IrCuS4 (Cmmm) / LDA / DOS near E<sub>F</sub> (about ±0.2 eV): 0.828 states/eV per atom
Ba<sub>2</sub>SrWO<sub>6</sub> (C2/m), +2.25% biaxial strain in the (010) plane / r2SCAN / volume per atom: 16.3 Å3/atom
Ti<sub>5</sub>VFe<sub>6</sub> (Immm) / SevenNet-l3i5 (machine-learned potential) / B<sub>0</sub>: 204 GPa
MnFe<sub>2</sub>Si<sub>3</sub> (Cmmm) / vdW-DF2 / DOS near E<sub>F</sub> (about ±0.2 eV): 0.540 states/eV per atom / spin polarization near E<sub>F</sub>: -54.39 % / maximum site-projected spin moment: 1.533 Bohr magnetons
GaGeSb (P-3m1) / vdW-DF2 / calculated band gap: 0.00 eV
Mn<sub>3</sub>FeCo<sub>2</sub>Ni<sub>6</sub> (Pmm2), -2% biaxial strain in the (001) plane / PBEsol / DOS near E<sub>F</sub> (about ±0.4 eV): 1.216 states/eV per atom / spin polarization near E<sub>F</sub>: 17.68 % / maximum site-projected spin moment: 2.646 Bohr magnetons / E<sub>strain</sub>: 12.71 meV atom⁻¹ / average in-plane stress (tensile positive): -9.760 GPa
SnGe<sub>11</sub> (C222), -0.5% biaxial strain in the (010) plane / PET-OMat-S (machine-learned potential) / volume per atom: 24.8 Å3/atom
BaMgAg2Al (I-4m2), +1% uniaxial strain along [110], other dimensions held / r2SCAN / average distance from each atom to its closest neighbor: 2.906 Å / distance from silver to the closest atom in its first coordination shell: 2.748 Å / longest Ag–neighbour distance in the first coordination sphere: 3.015 Å
Fe5Ga7 (I4mm) / r2SCAN / mass per unit volume: 6.946 g cm⁻³ / average distance from each atom to its closest neighbor: 2.445 Å / cell parameter a: 7.895 Å / unit cell dimension c: 5.885 Å / Ga-site bond distance averaged over the first neighbor shell: 2.632 Å
FeCoGa (I4mm) / PBEsol / DOS near E<sub>F</sub> (about ±0.2 eV): 0.729 states/eV per atom / average v<sub>F</sub>: 3.279 10⁵ m/s / spin polarization near E<sub>F</sub>: -38.88 % / modulus of rigidity (Hill average): 60.94 GPa / aggregate Young's modulus Y (VRH): 163.2 GPa / C11: 191.4 GPa
SrCu<sub>3</sub>Ge<sub>4</sub>O<sub>12</sub> (Im-3), on the lattice of SrCu3Sn4O12 / MACE-MPA-0 (machine-learned potential) / polycrystalline longitudinal sound velocity: 4.427 km/s / transverse elastic wave velocity in the polycrystal: 1.817 km/s / elastic-constant Debye temperature T<sub>D</sub>: 268.6 K
C7H4BrNS (P21) / LDA / electron effective mass: 2.72 m_e
Ni<sub>12</sub>In<sub>2</sub>AlGa (I4/mmm) / TM (remark: doubtful: it includes the strain energy of another functional's geometry) / ΔH<sub>f</sub>: -0.23 eV/atom
W<sub>6</sub>Ni<sub>7</sub> (R-3m), +1% biaxial strain in the (0001) plane / MEAM (force field) / E<sub>strain</sub>: 0.117 meV atom⁻¹ / average in-plane stress (tensile positive): 1.276 GPa
SnSi<sub>8</sub>C (R3m), -1.6% uniaxial strain along [11-20] / HSEsol / DOS near E<sub>F</sub> (about ±0.2 eV): 0.097 states/eV per atom / E<sub>strain</sub>: 1.495 meV atom⁻¹ / uniaxial normal stress (compression negative): -1.960 GPa
Nb<sub>2</sub>Au (C2/m) / HSE06 / ΔH<sub>f</sub>: -0.06 eV/atom